Simulation summary

AM05 gives Ba3SrRh2H10 (Pmm2) (remark: doubtful: it includes the strain energy of another functional's geometry) an excess enthalpy over a mechanical mixture of I4mm Sr2RhH5 and I4mm Ba2RhH5 of 6.419 meV/atom.
PET-OMat-S (machine-learned potential) gives BaSrRhH5 (Imm2) an excess enthalpy over a mechanical mixture of I4mm Sr2RhH5 and I4mm Ba2RhH5 of 12.39 meV/atom.